Simulation summary

| compound | space group | system | functional | remark | result |
|---|---|---|---|---|---|
| BaCaZnS3 | Cmcm, #63 | neutral S vacancy (VS) (5-fold site), 36 atoms per supercell, pure elements as reference | HSE06 | doubtful: it includes the strain energy of another functional's geometry | E_form 3.45 eV |
| Ca2MnNi4Ge3 | C222, #21 | Sr substituting for Ca (SrCa), 1 in every 6 substituted | r²SCAN | not the ground state | substitutional energy 0.40 eV |
| Ti4CoAg3 | P4/mmm, #123 | - | r²SCAN+rVV10 | - | density of states within about 0.4 eV of the Fermi energy 0.921 states/eV per atom; degree of spin polarisation around EF 25.05 %; maximum atom-resolved spin moment 1.335 μB |
| Nb2CSe2 | P-3m1, #164 | N substituting for C (NC), with 25% nitrogen | LDA | - | density of states within about 0.4 eV of the Fermi energy 0.243 states/eV per atom |
| FrLiMgTe2 | I-4m2 | neutral Mg vacancy, 25-atom cell | GGA-PBEsol | - | cell spin magnetic moment 2 μB; maximum atom-resolved spin moment 0.236 μB |
| MgCdTe2(010) surface | Cm, #8 | slab thickness = 6.9 Å | BLYP | doubtful: it includes the strain energy of another functional's geometry | γ_surf 0.25 J/m^2 |
| Fe3Pt2Pd(110) surface | P4/mmm, #123 | slab thickness = 7.6 Å | MS-PBEl | - | WF 4.75 eV |
| MgScZn3 | P21/m, #11 | neutral Zn vacancy (VZn) (3-fold site), 40 atoms per supercell, pure elements as reference | GGA-PBEsol | - | E_form 1.71 eV |
| RuBiO4(001) surface | P21/c, #14 | slab thickness = 3.7 Å | HSE06 | - | calculated bandgap 0.00 eV |
| RhBiS2 | R-3m, #166 | Mn substituting for Rh (MnRh), with 25% manganese | optB86b-vdW | - | density of states within about 0.4 eV of the Fermi energy 0.339 states/eV per atom; degree of spin polarisation around EF 5.91 %; maximum atom-resolved spin moment 3.382 μB |
| SnZnS2 | - | 2D sheet | HSE06 | doubtful | CBM depth below vacuum 3.85 eV |
| La2Sc2Bi2P | I4/mmm | Sb substituting for Bi, 1 in 10 | GGA-PBEsol | - | density of states within about 0.4 eV of the Fermi energy 0.884 states/eV per atom |
| GeSc2Te4 | I-4m2 | - | r²SCAN | - | calculated bandgap 0.47 eV |
| CaCo2BP(100) surface | I4mm, #107 | slab thickness = 7.2 Å | HSE12s | - | WF 4.07 eV |
| NiCoRuSi2 | Pmma, #51 | - | r²SCAN | - | volume per atom 12.4 Å3/atom |
| SrZn3Ga9 | P-1 | neutral Ga vacancy (6-fold site), 26-atom cell, from the pure elements | HSE06 | doubtful: it includes the strain energy of another functional's geometry | E_form 0.20 eV |